{"compound": "Ba2Pd2Ge", "space_group": "Fdd2", "method": "r2SCAN meta-GGA", "reflectance at a wavelength of 450 nm [%]": 42, "reflectance at a wavelength of 550 nm [%]": 47, "reflectance at a wavelength of 633 nm [%]": 57, "reflectance at a wavelength of 650 nm [%]": 57}
{"compound": "MnPd6Sn", "space_group": "P4/mmm", "method": "r2SCAN meta-GGA", "reflectance at a wavelength of 450 nm [%]": 60, "reflectance at a wavelength of 550 nm [%]": 61, "reflectance at a wavelength of 633 nm [%]": 60, "reflectance at a wavelength of 650 nm [%]": 60}
{"compound": "Ti3Si", "space_group": "I4/mmm", "method": "r2SCAN meta-GGA", "reflectance at a wavelength of 450 nm [%]": 55, "reflectance at a wavelength of 550 nm [%]": 54, "reflectance at a wavelength of 633 nm [%]": 53, "reflectance at a wavelength of 650 nm [%]": 54}
{"compound": "Cu2Au5Ga", "space_group": "I4/mmm", "method": "r2SCAN meta-GGA", "reflectance at a wavelength of 450 nm [%]": 58, "reflectance at a wavelength of 550 nm [%]": 61, "reflectance at a wavelength of 633 nm [%]": 71, "reflectance at a wavelength of 650 nm [%]": 73}
{"compound": "Ba2Pd4SnAs3", "space_group": "P-4m2", "method": "r2SCAN meta-GGA", "reflectance at a wavelength of 450 nm [%]": 23, "reflectance at a wavelength of 550 nm [%]": 51, "reflectance at a wavelength of 633 nm [%]": 59, "reflectance at a wavelength of 650 nm [%]": 59}
{"compound": "CaMg2BiN", "space_group": "P4/mmm", "method": "r2SCAN meta-GGA", "reflectance at a wavelength of 450 nm [%]": 40, "reflectance at a wavelength of 550 nm [%]": 36, "reflectance at a wavelength of 633 nm [%]": 34, "reflectance at a wavelength of 650 nm [%]": 34}
{"compound": "NbSn", "space_group": "Cmcm", "method": "r2SCAN meta-GGA", "reflectance at a wavelength of 450 nm [%]": 49, "reflectance at a wavelength of 550 nm [%]": 52, "reflectance at a wavelength of 633 nm [%]": 54, "reflectance at a wavelength of 650 nm [%]": 54}
{"compound": "γ-CuTi-type ZrAg", "method": "r2SCAN meta-GGA", "reflectance at a wavelength of 450 nm [%]": 65, "reflectance at a wavelength of 550 nm [%]": 55, "reflectance at a wavelength of 633 nm [%]": 56, "reflectance at a wavelength of 650 nm [%]": 56}
{"compound": "Zr3Mn3Ge2Si", "space_group": "P-62m", "method": "r2SCAN meta-GGA", "reflectance at a wavelength of 450 nm [%]": 43, "reflectance at a wavelength of 550 nm [%]": 53, "reflectance at a wavelength of 633 nm [%]": 53, "reflectance at a wavelength of 650 nm [%]": 54}
{"compound": "Sc2ZnSi2", "space_group": "C2/m", "method": "r2SCAN meta-GGA", "reflectance at a wavelength of 450 nm [%]": 49, "reflectance at a wavelength of 550 nm [%]": 48, "reflectance at a wavelength of 633 nm [%]": 48, "reflectance at a wavelength of 650 nm [%]": 48}
{"compound": "Ba2InReO6", "space_group": "Fm-3m", "method": "r2SCAN meta-GGA", "reflectance at a wavelength of 450 nm [%]": 16, "reflectance at a wavelength of 550 nm [%]": 14, "reflectance at a wavelength of 633 nm [%]": 12, "reflectance at a wavelength of 650 nm [%]": 12}
{"compound": "ordered Hf0.25Zr0.75Al2", "space_group": "R3m", "method": "r2SCAN meta-GGA", "reflectance at a wavelength of 450 nm [%]": 55, "reflectance at a wavelength of 550 nm [%]": 57, "reflectance at a wavelength of 633 nm [%]": 58, "reflectance at a wavelength of 650 nm [%]": 59}
{"compound": "Sc5Ir6Ga", "space_group": "Immm", "method": "r2SCAN meta-GGA", "reflectance at a wavelength of 450 nm [%]": 36, "reflectance at a wavelength of 550 nm [%]": 52, "reflectance at a wavelength of 633 nm [%]": 58, "reflectance at a wavelength of 650 nm [%]": 59}
{"compound": "LiNi2Si", "space_group": "Fm-3m", "method": "r2SCAN meta-GGA", "reflectance at a wavelength of 450 nm [%]": 43, "reflectance at a wavelength of 550 nm [%]": 48, "reflectance at a wavelength of 633 nm [%]": 52, "reflectance at a wavelength of 650 nm [%]": 54}
{"compound": "Sr4Pt3Si", "space_group": "Pmm2", "method": "r2SCAN meta-GGA", "reflectance at a wavelength of 450 nm [%]": 43, "reflectance at a wavelength of 550 nm [%]": 45, "reflectance at a wavelength of 633 nm [%]": 43, "reflectance at a wavelength of 650 nm [%]": 43}
{"compound": "PtAu2Sn2Ge2", "space_group": "C2/m", "method": "r2SCAN meta-GGA", "reflectance at a wavelength of 450 nm [%]": 62, "reflectance at a wavelength of 550 nm [%]": 65, "reflectance at a wavelength of 633 nm [%]": 69, "reflectance at a wavelength of 650 nm [%]": 69}
{"compound": "Sr2Rh3PdBi4", "space_group": "P-4m2", "method": "r²SCAN+rVV10", "reflectance at a wavelength of 450 nm [%]": 34, "reflectance at a wavelength of 550 nm [%]": 44, "reflectance at a wavelength of 633 nm [%]": 51, "reflectance at a wavelength of 650 nm [%]": 51}
{"compound": "PdTe2Se2", "space_group": "C2/m", "method": "r²SCAN+rVV10", "reflectance at a wavelength of 450 nm [%]": 46, "reflectance at a wavelength of 550 nm [%]": 50, "reflectance at a wavelength of 633 nm [%]": 57, "reflectance at a wavelength of 650 nm [%]": 57}
{"compound": "Ca5Al5Bi", "space_group": "P-6m2", "method": "r2SCAN meta-GGA", "reflectance at a wavelength of 450 nm [%]": 56, "reflectance at a wavelength of 550 nm [%]": 54, "reflectance at a wavelength of 633 nm [%]": 58, "reflectance at a wavelength of 650 nm [%]": 58}
{"compound": "Mg2InSn2", "space_group": "P4/mbm", "method": "r2SCAN meta-GGA", "reflectance at a wavelength of 450 nm [%]": 71, "reflectance at a wavelength of 550 nm [%]": 80, "reflectance at a wavelength of 633 nm [%]": 82, "reflectance at a wavelength of 650 nm [%]": 81}
{"compound": "BaPt2As2", "space_group": "C2/m", "method": "r2SCAN meta-GGA", "reflectance at a wavelength of 450 nm [%]": 42, "reflectance at a wavelength of 550 nm [%]": 41, "reflectance at a wavelength of 633 nm [%]": 43, "reflectance at a wavelength of 650 nm [%]": 44}
{"compound": "TaMn2FeC", "space_group": "P4/mmm", "method": "r2SCAN meta-GGA", "reflectance at a wavelength of 450 nm [%]": 54, "reflectance at a wavelength of 550 nm [%]": 57, "reflectance at a wavelength of 633 nm [%]": 54, "reflectance at a wavelength of 650 nm [%]": 54}
{"compound": "Ag5Sn3", "space_group": "Cmcm", "method": "r2SCAN meta-GGA", "reflectance at a wavelength of 450 nm [%]": 72, "reflectance at a wavelength of 550 nm [%]": 74, "reflectance at a wavelength of 633 nm [%]": 73, "reflectance at a wavelength of 650 nm [%]": 74}
{"compound": "Zr2MoAl", "space_group": "P4/mmm", "method": "r2SCAN meta-GGA", "reflectance at a wavelength of 450 nm [%]": 59, "reflectance at a wavelength of 550 nm [%]": 52, "reflectance at a wavelength of 633 nm [%]": 52, "reflectance at a wavelength of 650 nm [%]": 52}
{"compound": "CrIrGa2", "space_group": "Fm-3m", "method": "r2SCAN meta-GGA", "reflectance at a wavelength of 450 nm [%]": 44, "reflectance at a wavelength of 550 nm [%]": 44, "reflectance at a wavelength of 633 nm [%]": 46, "reflectance at a wavelength of 650 nm [%]": 46}
{"compound": "MgZr4Ir5", "space_group": "P4/mmm", "method": "r2SCAN meta-GGA", "reflectance at a wavelength of 450 nm [%]": 42, "reflectance at a wavelength of 550 nm [%]": 43, "reflectance at a wavelength of 633 nm [%]": 52, "reflectance at a wavelength of 650 nm [%]": 55}
{"compound": "Ta2Nb2Mn", "space_group": "I4/mmm", "method": "r2SCAN meta-GGA", "reflectance at a wavelength of 450 nm [%]": 57, "reflectance at a wavelength of 550 nm [%]": 59, "reflectance at a wavelength of 633 nm [%]": 61, "reflectance at a wavelength of 650 nm [%]": 62}
{"compound": "TiNiZn", "space_group": "Cmcm", "method": "r2SCAN meta-GGA", "reflectance at a wavelength of 450 nm [%]": 53, "reflectance at a wavelength of 550 nm [%]": 54, "reflectance at a wavelength of 633 nm [%]": 59, "reflectance at a wavelength of 650 nm [%]": 59}
{"compound": "LaNiBC", "space_group": "P4/nmm", "method": "r2SCAN meta-GGA", "reflectance at a wavelength of 450 nm [%]": 42, "reflectance at a wavelength of 550 nm [%]": 43, "reflectance at a wavelength of 633 nm [%]": 45, "reflectance at a wavelength of 650 nm [%]": 45}
{"compound": "SrNiRhSb2", "space_group": "P4/nmm", "method": "r2SCAN meta-GGA", "reflectance at a wavelength of 450 nm [%]": 30, "reflectance at a wavelength of 550 nm [%]": 44, "reflectance at a wavelength of 633 nm [%]": 51, "reflectance at a wavelength of 650 nm [%]": 54}
{"compound": "PrIrIn5", "space_group": "P4/mmm", "method": "r2SCAN meta-GGA", "reflectance at a wavelength of 450 nm [%]": 55, "reflectance at a wavelength of 550 nm [%]": 55, "reflectance at a wavelength of 633 nm [%]": 56, "reflectance at a wavelength of 650 nm [%]": 56}
{"compound": "Sr2Zn3In5", "space_group": "P-4m2", "method": "r2SCAN meta-GGA", "reflectance at a wavelength of 450 nm [%]": 67, "reflectance at a wavelength of 550 nm [%]": 61, "reflectance at a wavelength of 633 nm [%]": 64, "reflectance at a wavelength of 650 nm [%]": 64}